DFT results

Task: estimate the DFT-PBEsol result for GaAlAs2 in R-3m.
Answer: ΔH_f -0.13 eV per atom

Q: What does DFT (r2SCAN) give for KSe8 in I-4m2?
A: The ΔH_f is -0.13 eV per atom.

Q: What does DFT (LDA) give for MoHfC2 in P63/mmc (remark: doubtful: it includes the strain energy of another functional's geometry)?
A: The ΔH_f is -0.64 eV per atom.

Q: What does DFT (LDA) give for Ti4GeSi7 in P4mm (remark: doubtful: it includes the strain energy of another functional's geometry)?
A: The ΔH_f is -0.45 eV per atom.

Q: What does MACE-MPA-0 (machine-learned potential) give for B5Bi2As2Sb in R3m?
A: The ΔH_f is 0.47 eV per atom.

Task: estimate the RPA@r2SCAN result for Ti2HfO6 in P-31m.
Answer: ΔH_f -3.35 eV per atom

Task: estimate the TM result for W3N in P6322.
Answer: ΔH_f -0.04 eV per atom

Q: What does DFT (r2SCAN) give for Sr2MgBi2 in Cmc21?
A: The ΔH_f is -0.97 eV per atom.